First-principles data

We ran r²SCAN+rVV10 on one Sc atom on substrate-free graphene with a hexagonal six-atom vacancy whose 6 undercoordinated edge atoms are exchanged for O (adsorbed state, relaxed) (remark: the spin state depends on the k-mesh) and found that its Hirshfeld atomic spin moment, Sc is 1.71 μ_B and its net magnetic moment (spin) is 1.79 μ_B.
We ran r²SCAN+rVV10 on isolated Sc atom on a suspended pristine 1T-ZrS2 monolayer (at the transition state for crossing the sheet) (remark: the spin state depends on the k-mesh) and found that its Hirshfeld atomic spin moment, Sc is 0.01 μ_B and its net magnetic moment (spin) is 1 μ_B.
When one Sc atom on free-standing pristine monolayer 1T-TiS2 (at the transition state for passing through) is calculated with r²SCAN+rVV10 (remark: the spin state depends on the k-mesh), the Hirshfeld atomic spin moment, Sc is 0.29 μ_B and the net magnetic moment (spin) is 2.17 μ_B.